Calculated properties

SiI2(CH3)2 adsorbed on Mo(110) was studied in rev-vdW-DF2 (remark: this method missed its lab check on binding energies; some starts fell apart, so it may be short-lived), where its ΔG of adsorption at 200 °C and a pressure of 10 Pa, harmonic adsorbate model equals -0.23 eV, its ΔG of adsorption at 300 °C and a pressure of 10 Pa, harmonic adsorbate model equals 0.02 eV and its ΔG of adsorption at 400 °C and a pressure of 10 Pa, harmonic adsorbate model equals 0.27 eV.
Within r2SCAN+rVV10//rev-vdW-DF2, the reaction CoH(PF3)4(g) + Al(CH3)3(g) → CoAl(s) + 4 PF3(g) + C2H6(g) + CH4(g) (remark: this method missed its lab check, putting depositions too far uphill) is found to have an E_elec(products) − E_elec(reactants) of 0.40 eV, a ΔG at 200 °C with each gas at 1 bar of -2.28 eV, a ΔG at 300 °C with each gas at 1 bar of -2.81 eV and a ΔG at 400 °C with each gas at 1 bar of -3.32 eV.
Cu migration by the vacancy mechanism in Ti3SiC2 in P63/mmc (on Si's site, paired with a vacancy of Si) was studied in r²SCAN (remark: not checked against measurements; activation energies built on it missed their lab check), where its migration energy in the (001) plane equals 0.74 eV and its highest saddle-point energy for solute jumps, relative to the most stable solute–vacancy pair equals 0.52 eV.
Al on Mo's site in a stack of monoclinic HfO2(010) between Mo(110) electrodes with 5.6 more O per nm² (in the electrode's outer plane at interface 1, at a site bonded to 9 Mo + 2 O, 9.4×10¹³ per cm²) was studied in HSE (remark: one site in one model; only its sign was checked against measurements), where its ΔΦ_B,n (> 0 when the effective work function increases) equals -0.02 eV.